Computed values

Formula	Space group	Case	Method	Result	experiment
2H-SiC	-	+2.4% biaxial strain in the (11-20) plane	r²SCAN	a-axis lattice constant 3.126 Å; lattice parameter c 5.169 Å; density ρ 3.089 g cm⁻³; nearest-neighbor distance averaged over all atoms 1.898 Å; min. Si–1NN distance 1.898 Å; maximum distance from Si to its first-shell neighbors 1.938 Å	unstrained SiC (2H (wurtzite), P63mc): a = 3.08, c = 5.05 Å; unstrained SiC (2H wurtzite, P63mc): density = 3.2 g/cm³ (single crystal, X-ray density, X-ray diffraction)
ordered CsLiSe<sub>0.5</sub>Te<sub>0.5</sub>	#99	-	GGA-PBEsol	hole conductivity effective mass (directional harmonic mean) 0.801 m_0; G<sub>VRH</sub> 11.20 GPa; VRH-averaged elastic modulus E 28.05 GPa; single-crystal elastic constant C11 36.64 GPa; single-crystal elastic constant C12 8.49 GPa	-
Ti2InB6	R-3m	-	PET-OMat-S (machine-learned potential)	bulk modulus 202 GPa	-
Fe<sub>2</sub>AlSi<sub>2</sub>	#164	-	optB86b-vdW	V/N 12.4 Å^3/atom	-